Computed values

When IrO8RuSr4 (Cmmm, no. 65) is calculated with r2SCAN meta-GGA (remark: doubtful: the cell and its end members may not have kept one structure), the Sr2RuO4–Sr2IrO4 mixing energy (I4/mmm endmembers as reference) is -24.49 meV atom⁻¹.